Simulation summary

| Compound | Space group | Theory | Result |
|---|---|---|---|
| H₆MnO₁₆S₄ | P2₁/c | r²SCAN+U+rVV10 and HSE06 | high-frequency relative permittivity 2.35; ionic permittivity 2.80; refractive index (RI) 1.53; birefringence Δn 0.072; R (below Eg) 0.044; electronic polarisability 21.6 Å³ per formula unit |
| B₄O₁₂Sc₃Y | P-1 | HSE06 | high-frequency relative permittivity 3.31; refractive index (RI) 1.82; birefringence Δn 0.083; R (below Eg) 0.085; electronic polarisability 21.8 Å³ per formula unit |
| sodium erbium chloride NaErCl₄ | P2/c | HSE06 | high-frequency relative permittivity 2.71; refractive index (RI) 1.65; birefringence Δn 0.047; R (below Eg) 0.060; electronic polarisability 13.6 Å³ per formula unit |
| lanthanum iridium oxide La₆IrO₁₂ | R-3 | HSE06 | high-frequency relative permittivity 4.61; refractive index (RI) 2.15; birefringence Δn 0.079; R (below Eg) 0.133; electronic polarisability 39.7 Å³ per formula unit |
| pyrochlore Er₂O₇Sn₂ | - | r²SCAN | high-frequency relative permittivity 4.01; ionic permittivity 15.2; refractive index (RI) 2.00; birefringence Δn 0.000; R (below Eg) 0.111; electronic polarisability 16.5 Å³ per formula unit |
| strontium gold tin sulfide SrAu₂SnS₄ | I222 | r²SCAN and r²SCAN+rVV10 | high-frequency relative permittivity 6.37; ionic permittivity 6.80; refractive index (RI) 2.52; birefringence Δn 0.370; R (below Eg) 0.187; electronic polarisability 30.5 Å³ per formula unit |
| AlHO₄Sr₃ | I4/mcm | HSE06 | high-frequency relative permittivity 3.36; refractive index (RI) 1.83; birefringence Δn 0.006; R (below Eg) 0.086; electronic polarisability 13.3 Å³ per formula unit |
| CsC₄O₃N₂H₄I | P-1 | HSE06 | high-frequency relative permittivity 2.58; refractive index (RI) 1.61; birefringence Δn 0.167; R (below Eg) 0.054; electronic polarisability 19.5 Å³ per formula unit |
| AgAlSe₄Si | I-4 | HSE06 | high-frequency relative permittivity 6.10; refractive index (RI) 2.47; birefringence Δn 0.035; R (below Eg) 0.180; electronic polarisability 25.5 Å³ per formula unit |
| Ba2AgWO6 | C2/m | r²SCAN and HSE06 | high-frequency relative permittivity 5.95; ionic permittivity 24.6; refractive index (RI) 2.44; birefringence Δn 0.579; R (below Eg) 0.175; electronic polarisability 21.7 Å³ per formula unit |
| Ba₂F₆OV | Cc | HSE06 | high-frequency relative permittivity 2.60; refractive index (RI) 1.61; birefringence Δn 0.117; R (below Eg) 0.055; electronic polarisability 12.7 Å³ per formula unit |
| SmEr3S6 | P21/m | HSE06 | high-frequency relative permittivity 6.06; refractive index (RI) 2.46; birefringence Δn 0.040; R (below Eg) 0.178; electronic polarisability 34.3 Å³ per formula unit |